Simulation summary

| formula | space group | case | functional | remark | result |
|---|---|---|---|---|---|
| a-In–Ga–Zn–O with cation ratio In:Ga:Zn = 4:1:1 | - | Ga atom (bonded to 4 O at 1.82 to 1.87 Å) (the 2nd highest in coupling of 3 such), defect-free quenched configuration #5 | HSE06 on r2SCAN geometries | such values missed their lab check; a learned potential made the glass | NQCC C_Q for Ga-71 6.9 MHz |
| α-Ga2O3 | R-3c | interstitial Al, charge +3 | r²SCAN | - | on-site force constant of Al along the softest direction 19.5 eV/Å²; Al self-force constant in the principal direction of intermediate stiffness 19.5 eV/Å²; largest eigenvalue of the on-site force-constant matrix of Al 33.2 eV/Å² |
| clean Pt(111) single-crystal surface | - | ordered monolayer of the phosphonic acid C11H25O3P (R-PO(OH)2 → RPO3H* + ½ H2, R = undecyl), coverage 3.75 molecules nm⁻², 1 per surface cell | rev-vdW-DF2 | this kind of calculation missed its lab check; such changes were mostly too negative | ΔΦ -1.71 eV |
| orthorhombic Si<sub>2</sub>N<sub>2</sub>O | Cmc2<sub>1</sub> | B-N pair (B<sub>Si</sub>–N<sub>O</sub>), charge 0, spin 1, about C1 symmetry, nucleus: N with 3 Si at 1.71 to 1.73 Å, 2.79 Å from the atom with the most spin | r2SCAN on HSE06 geometries | in a test radical the isotropic part was over 25% off the all-electron value | a<sub>iso</sub>(¹⁴N) 3.18 MHz; ¹⁴N anisotropic hyperfine constant b (A∥ = a + 2b) 1.33 MHz |
| Ru(0001), with a quarter layer of O in hcp hollows (2×2) | - | band of the C-C stretch of CH bonded to two C and Ru (mixed with the bend of CH bonded to two C and two Ru; bend of CH bonded to two C and Ru; the 2nd highest in wavenumber of 3 such; one mode per cell) at the reacting site after the step RuCp2 → C10H9Ru* + H* (RuCp2 dissociates at a C-H bond of a ring), 1.0 nm² cell | r2SCAN+rVV10 | not checked against measurements; the product may have lower forms | out-of-plane IR intensity per cell 0.0 km/mol |
| Mg6 cluster on Al(111) | - | unreacted on the surface | r2SCAN+rVV10 | this method missed its lab check | ΔE(upright or heaped − flat-lying) 0.23 eV |
| 180°-twisted (antiparallel) MgBr<sub>2</sub> bilayer whose stacking slides from AbC AcB to AbC BaC | - | stacking notation starts at the bottom, capitals mark anions | r2SCAN+rVV10 | not checked against measurements | single-layer 2D elastic constant C<sub>11</sub> 40.3 N/m; single-layer 2D elastic constant C<sub>12</sub> 10.3 N/m |
| reaction (Cp)* → cyclo[CCHCHCHCH]* + H* on Si-terminated MnP-type RhSi(011) (axes b < a < c) precovered with 12.6 Si per nm² | - | A = 1.58 nm² | r2SCAN+rVV10//rev-vdW-DF2 | the same calculation in rev-vdW-DF2 missed its lab check on clean surfaces' barriers; the barrier may be too high, as the path starts above the reactants' lowest state; the surface itself rearranges; the search may have missed a lower arrangement of the layer; the clean surface was searched harder than the layer | transition-state destabilization relative to the clean surface, both energies referenced to the gas (positive = less stable) -0.04 eV |